{"compound": "(100) CrMnAl surface", "space_group": "#107", "system": "7.1 Å film", "method": "MS1", "remark": "doubtful", "electronic DOS in a window of about ±0.2 eV centered on the Fermi energy [states/eV per atom]": 0.528, "spin polarization around the Fermi energy [%]": 7.64, "largest local magnetic moment (spin contribution) [μB]": 3.648}
{"compound": "(11-20) PtAgCu5Al surface", "space_group": "#160", "system": "10.4 Å film", "method": "PBEsol", "electronic DOS in a window of about ±0.2 eV centered on the Fermi energy [states/eV per atom]": 0.355}
{"compound": "TaWAu", "space_group": "P4/nmm", "method": "OFR2", "electronic DOS in a window of about ±0.2 eV centered on the Fermi energy [states/eV per atom]": 0.716}
{"compound": "(010) AgAl3 surface", "space_group": "#59", "system": "8.0 Å film", "method": "HSE06", "remark": "doubtful", "electronic DOS in a window of about ±0.2 eV centered on the Fermi energy [states/eV per atom]": 0.305}
{"compound": "(100) Y2InSn2 surface", "space_group": "#127", "system": "11.6 Å film", "method": "r²SCAN+D3(BJ)-ATM", "remark": "doubtful", "electronic DOS in a window of about ±0.2 eV centered on the Fermi energy [states/eV per atom]": 0.426}
{"compound": "(100) PtAl3 surface", "space_group": "#62", "system": "6.8 Å film", "method": "PBEsol", "electronic DOS in a window of about ±0.2 eV centered on the Fermi energy [states/eV per atom]": 0.196}
{"compound": "(101) Co2NiAl3 surface", "space_group": "#123", "system": "10.7 Å film", "method": "PBEsol", "electronic DOS in a window of about ±0.2 eV centered on the Fermi energy [states/eV per atom]": 0.752}
{"compound": "La5In3", "space_group": "I4/mcm", "system": "(101) surface, 13.8 Å film", "method": "PBEsol", "electronic DOS in a window of about ±0.2 eV centered on the Fermi energy [states/eV per atom]": 1.180}
{"compound": "Co2ZnSi", "space_group": "#123", "method": "PBEsol", "electronic DOS in a window of about ±0.2 eV centered on the Fermi energy [states/eV per atom]": 0.517, "average Fermi velocity [10⁵ m/s]": 3.247, "G_VRH [GPa]": 92.24, "E_Hill [GPa]": 240.8, "elastic tensor component C11 [GPa]": 339.3, "elastic tensor component C12 [GPa]": 131.0}
{"compound": "(100) La2Ni4P3 surface", "space_group": "#119", "system": "7.9 Å film", "method": "LDA", "electronic DOS in a window of about ±0.2 eV centered on the Fermi energy [states/eV per atom]": 0.664}
{"compound": "(11-20) AuSnBi surface", "space_group": "#156", "system": "4.2 Å film", "method": "r²SCAN-L", "electronic DOS in a window of about ±0.2 eV centered on the Fermi energy [states/eV per atom]": 0.664}
{"compound": "MgHf4InN2", "space_group": "#187", "method": "PBEsol", "electronic DOS in a window of about ±0.2 eV centered on the Fermi energy [states/eV per atom]": 0.414, "G_VRH [GPa]": 84.35, "E_Hill [GPa]": 209.4, "elastic tensor component C11 [GPa]": 260.9, "elastic tensor component C12 [GPa]": 63.53, "elastic tensor component C13 [GPa]": 89.16}
{"compound": "(100) LaRu2Ge2 surface", "space_group": "#139", "system": "6.4 Å film", "method": "LDA", "electronic DOS in a window of about ±0.2 eV centered on the Fermi energy [states/eV per atom]": 0.797}
{"compound": "(100) Zr2PtSi2 surface", "space_group": "#127", "system": "12.7 Å film", "method": "r²SCAN+SOC", "electronic DOS in a window of about ±0.2 eV centered on the Fermi energy [states/eV per atom]": 0.450}
{"compound": "(10-10) Mg6Rh2Pd surface", "space_group": "#164", "system": "7.8 Å film", "method": "HSE06", "electronic DOS in a window of about ±0.2 eV centered on the Fermi energy [states/eV per atom]": 0.292}
{"compound": "Y5Ru4Ni", "space_group": "#123", "method": "HSE06", "electronic DOS in a window of about ±0.2 eV centered on the Fermi energy [states/eV per atom]": 0.388}